Calculated properties

- gallium phosphide, vacancy–silicon complex (v_P–Si_Ga), -1 charge state, S = 1/2, symmetry close to C1: r2SCAN on HSE06 geometries (remark: a lower, rearranged state exists) N↑ − N↓ summed over all Ga atoms 0.57 electrons, N↑ − N↓ summed over all P atoms 0.38 electrons, N↑ − N↓ summed over all Si atoms 0.05 electrons
- magnesium oxide, nitrogen replacing oxygen, charge +4, Cs symmetry, atom: the defect's N, with 2 O and 4 Mg as neighbours: DFT-r2SCAN ω_E (stiffest axis, all other atoms clamped) 774 cm⁻¹, Einstein wavenumber along the intermediate principal axis (all other atoms fixed) 634 cm⁻¹, single-atom vibrational frequency in the softest direction with all other atoms frozen 585 cm⁻¹
- amorphous In-Ga-Zn oxide (In:Ga:Zn = 5:1:6), O atom (bonded to 3 In and 1 Zn; 2.52 Å from the defect) at an O vacancy (charge +2; the missing O was bonded to 3 In; nearest metals In at 2.1 Å, In at 2.3 Å, In at 2.4 Å, In at 3.0 Å and In at 3.2 Å): LAK on r2SCAN geometries (remark: such values missed their lab check; a learned potential made the glass) ¹⁷O quadrupolar coupling constant C_Q -2.50 MHz
- initially unpassivated GaN(10-10) with hydrogen adsorbed to an areal density of 4.1 atoms/nm², reaction H(g) → H(surface), periodic surface cell, 0.99 nm² in area: rev-vdW-DF2//r2SCAN+rVV10 (remark: not checked against measurements) avg. reaction energy, zero to current coverage -3.35 eV
- fluorine adatom on vanadium (110): DFT-PBEsol (remark: not checked against measurements) ΔE_ads from the free atom (negative = exothermic) -6.252 eV
- indium phosphide, vacancy–silicon complex (v_In–Si_In), charge -1, spin 1/2, about C1 symmetry, nucleus: In with 4 P at 2.54 to 2.61 Å, 2.55 Å from the atom with the most spin: r2SCAN on HSE06 geometries (remark: the isotropic part lacks core polarization; in a test radical the isotropic part was over 25% off the all-electron value) A_iso(¹¹⁵In) -93.6 MHz, ¹¹⁵In dipolar hyperfine coupling T (A∥ = A_iso + 2T) 2.19 MHz
- dizirconium silicide in I4/mcm, vacancy–oxygen complex (v_Zr–O_i): DFT-r2SCAN Ω_rel (supercell size: 192 sites) 1.7 Å³, minimum interatomic distance between the defect atom and Zr 2.03 Å, separation between the O defect and the vacancy center 1.79 Å
- 4H-SiC in P63mc, Pd on Si's site, 4H polytype, charge +1, spin 1/2, on the hexagonal site of Si, about C3v symmetry, nucleus: Si with 4 C at 1.88 to 1.89 Å, 4.63 Å from the atom with the most spin, mean of 3 alike: DFT-HSE06 (remark: the isotropic part lacks core polarization) smallest-magnitude principal value of the ²⁹Si hyperfine tensor -2.89 MHz, ²⁹Si A-tensor principal component of second-largest magnitude -3.00 MHz, ²⁹Si HF tensor principal value A_ii (largest in magnitude) -5.11 MHz
- gas-phase dissociative electron attachment e⁻ + InMe2(iPr-amd) → InMe(iPr-amd)⁻ + CH3, iPr-amd: N,N'-diisopropylacetamidinato: ωB97M-V//ωB97X-D3(BJ) (remark: not checked against measurements) thermochemical onset at 0 K 1.58 eV
- a-In-Ga-O (cation ratio In:Ga = 1:2), Ga atom (neighbours O at 1.86, 1.87, 1.88, 1.95 and 2.06 Å; nearest metal Ga at 3.02 Å), quenched sample no. 8, free of defects: r2SCAN ΔSCF (remark: not checked against measurements; a learned potential made the glass) ΔBE(Ga 2p) relative to the Ga mean in the defect-free film -0.27 eV
- step Co(CH3CH(CH3)NC(CH3)NC(CH3)CH3)* → Co* + CH3CH(CH3)NC(CH3)NC(CH3)CH3* on the (100) face of CoSi, Co/Si-terminated: r2SCAN+rVV10//rev-vdW-DF2 (remark: the same calculation in rev-vdW-DF2 missed its lab check; the energy of spin polarization is rev-vdW-DF2's; the path may rise further; only an estimate, as no saddle converged; the slab's lower magnetic state isn't used) barrier height from the adsorbed reactant to the transition state 1.15 eV
- galena (PbS) in Fm-3m, interstitial N, with the pure elements as reservoirs: r2SCAN+rVV10 with HSE06 band edges (remark: a lower state may be missing; not checked against measurements) E_form (E_F at midgap) 2.60 eV, defect charge state q (E_F at midgap) -1 e